First-principles data

At the transition-state theory on PBEsol level, a lone Co ad-atom on Zr(0001) (remark: the same calculation in r2SCAN+rVV10 missed its lab check on barriers; the adatom is metastable, as it's lower once it enters or rearranges the surface; functionals disagree on its spin) shows a hop frequency per pathway in the easiest direction at 25 °C of 1.1e+06 s⁻¹, a hop frequency per pathway in the easiest direction at 100 °C of 2.3e+07 s⁻¹, a hop frequency per pathway in the easiest direction at 250 °C of 7e+08 s⁻¹ and a hop frequency per pathway in the easiest direction at 400 °C of 4.7e+09 s⁻¹.
According to transition-state theory on PBEsol with r²SCAN+rVV10's prefactor, a single Mn adatom on Cu(110) (remark: the same calculation in r2SCAN+rVV10 missed its lab check on barriers) has a hop frequency per pathway in the easiest direction at 25 °C of 3.2e+09 s⁻¹, a hop frequency per pathway in the easiest direction at 100 °C of 1.1e+10 s⁻¹ and a hop frequency per pathway in the easiest direction at 250 °C of 5e+10 s⁻¹.
According to transition-state theory on rev-vdW-DF2, a single Zn adatom on Si(111), with one F on each top Si atom (remark: the same calculation in r2SCAN+rVV10 missed its lab check on barriers; an idealized termination; the prefactor is assumed, and may be tenfold off; only a scale, as the barrier is under 3 kT) has a hop frequency per pathway in the easiest direction at 25 °C of 4.2e+12 s⁻¹, a hop frequency per pathway in the easiest direction at 100 °C of 5.7e+12 s⁻¹, a hop frequency per pathway in the easiest direction at 250 °C of 8.7e+12 s⁻¹ and a hop frequency per pathway in the easiest direction at 400 °C of 1.2e+13 s⁻¹.
According to transition-state theory on RPBE with r²SCAN+rVV10's prefactor, a single P adatom on Rh(100) (remark: the same calculation in r2SCAN+rVV10 missed its lab check on barriers) has a hop frequency per pathway in the easiest direction at 25 °C of 7.2e-10 s⁻¹, a hop frequency per pathway in the easiest direction at 100 °C of 1.8e-05 s⁻¹, a hop frequency per pathway in the easiest direction at 250 °C of 1.9 s⁻¹ and a hop frequency per pathway in the easiest direction at 400 °C of 1200 s⁻¹.
According to transition-state theory on r²SCAN+rVV10, a lone Hf ad-atom on Al(100) (remark: this method missed its lab check on barriers) has a hop frequency per pathway in the easiest direction at 25 °C of 0.062 s⁻¹, a hop frequency per pathway in the easiest direction at 100 °C of 34 s⁻¹, a hop frequency per pathway in the easiest direction at 250 °C of 44000 s⁻¹ and a hop frequency per pathway in the easiest direction at 400 °C of 2.4e+06 s⁻¹.
According to transition-state theory on r²SCAN+rVV10, an isolated Ti adatom on Ta(110) under 3% biaxial tensile strain (remark: not checked against measurements; functionals disagree on its spin) has a hop frequency per pathway in the easiest direction at 25 °C of 6.1e+07 s⁻¹, a hop frequency per pathway in the easiest direction at 100 °C of 5.1e+08 s⁻¹, a hop frequency per pathway in the easiest direction at 250 °C of 5.7e+09 s⁻¹ and a hop frequency per pathway in the easiest direction at 400 °C of 2.2e+10 s⁻¹.
According to transition-state theory on RPBE with r²SCAN+rVV10's prefactor, a single Re adatom on Mo(110) (remark: the same calculation in r2SCAN+rVV10 missed its lab check on barriers) has a hop frequency per pathway in the easiest direction at 25 °C of 0.28 s⁻¹, a hop frequency per pathway in the easiest direction at 100 °C of 100 s⁻¹, a hop frequency per pathway in the easiest direction at 250 °C of 81000 s⁻¹ and a hop frequency per pathway in the easiest direction at 400 °C of 3.3e+06 s⁻¹.
According to transition-state theory on rev-vdW-DF2 with r²SCAN+rVV10's prefactor, S/NiAl(110) (single adatom, bare surface) (remark: the same calculation in r2SCAN+rVV10 missed its lab check on barriers) has a hop frequency per pathway in the easiest direction at 25 °C of 3100 s⁻¹, a hop frequency per pathway in the easiest direction at 100 °C of 210000 s⁻¹, a hop frequency per pathway in the easiest direction at 250 °C of 2.5e+07 s⁻¹ and a hop frequency per pathway in the easiest direction at 400 °C of 3.6e+08 s⁻¹.
At the transition-state theory on r²SCAN+rVV10 level, a single V adatom on Ir(111) (remark: this method missed its lab check on barriers) shows a hop frequency per pathway in the easiest direction at 25 °C of 17000 s⁻¹, a hop frequency per pathway in the easiest direction at 100 °C of 880000 s⁻¹, a hop frequency per pathway in the easiest direction at 250 °C of 8.2e+07 s⁻¹ and a hop frequency per pathway in the easiest direction at 400 °C of 1e+09 s⁻¹.
At the transition-state theory on RPBE with r²SCAN+rVV10's prefactor level, a single Bi adatom on Pt(111) (remark: the same calculation in r2SCAN+rVV10 missed its lab check on barriers) shows a hop frequency per pathway in the easiest direction at 25 °C of 5.8e+08 s⁻¹, a hop frequency per pathway in the easiest direction at 100 °C of 2.9e+09 s⁻¹, a hop frequency per pathway in the easiest direction at 250 °C of 1.8e+10 s⁻¹ and a hop frequency per pathway in the easiest direction at 400 °C of 5e+10 s⁻¹.
At the transition-state theory on PBEsol with r²SCAN+rVV10's prefactor level, a single Cu adatom on monolayer h-BN under 1.5% of biaxial tension (remark: the same calculation in r2SCAN+rVV10 missed its lab check on barriers; only a scale, as the barrier is under 3 kT) shows a hop frequency per pathway in the easiest direction at 250 °C of 1.1e+11 s⁻¹ and a hop frequency per pathway in the easiest direction at 400 °C of 2e+11 s⁻¹.
According to transition-state theory on RPBE, an isolated Ni adatom on Co(0001) under 3% biaxial tensile strain (remark: not checked against measurements) has a hop frequency per pathway in the easiest direction at 25 °C of 7.1e+09 s⁻¹, a hop frequency per pathway in the easiest direction at 100 °C of 2.3e+10 s⁻¹ and a hop frequency per pathway in the easiest direction at 250 °C of 9.1e+10 s⁻¹.
According to transition-state theory on RPBE, a lone Nb ad-atom on Ni(111) (remark: the same calculation in r2SCAN+rVV10 missed its lab check on barriers; only a scale, as the barrier is under 3 kT) has a hop frequency per pathway in the easiest direction at 250 °C of 2.7e+11 s⁻¹ and a hop frequency per pathway in the easiest direction at 400 °C of 4.5e+11 s⁻¹.
At the transition-state theory on RPBE with r²SCAN+rVV10's prefactor level, a single adatom of Co on Ru(0001) with one quarter of its top-layer sites taken by Au (remark: not checked against measurements; the added element's arrangement is assumed) shows a hop frequency per pathway in the easiest direction at 25 °C of 0.11 s⁻¹, a hop frequency per pathway in the easiest direction at 100 °C of 55 s⁻¹, a hop frequency per pathway in the easiest direction at 250 °C of 64000 s⁻¹ and a hop frequency per pathway in the easiest direction at 400 °C of 3.2e+06 s⁻¹.